Calculated properties

Calculations on a substitutional Mn dopant in diamond cubic elemental silicon (charge 0, spin 3/2, about C3v symmetry, nucleus: Si with 3 Si at 2.33 to 2.34 Å and 1 Mn at 2.42 Å, 2.42 Å from the atom with the most spin) with r2SCAN on HSE06 geometries (remark: may be spin-contaminated; the isotropic part lacks core polarization) yield an isotropic ²⁹Si hyperfine coupling a of 17.6 MHz and an axial ²⁹Si hyperfine coupling b (A∥ = a + 2b) of -1.76 MHz.